Simulation summary

| formula | space group | theory | result |
|---|---|---|---|
| YZrIn$_6$ | P4/mmm | DFT (r2SCAN) | imaginary part of the interband dielectric function at 3 eV 13; imaginary part of the interband dielectric function at 5 eV 8.8 |
| C$_{32}$H$_{30}$N$_4$O$_4$ | P$\bar{1}$ | r2SCAN+rVV10 | ⟨V$_{Bader}$⟩(C) 9.9 Å³; ⟨V$_{Bader}$⟩(H) 6.1 Å³; ⟨V$_{Bader}$⟩(O) 14.3 Å³; ⟨V$_{Bader}$⟩(N) 15.8 Å³ |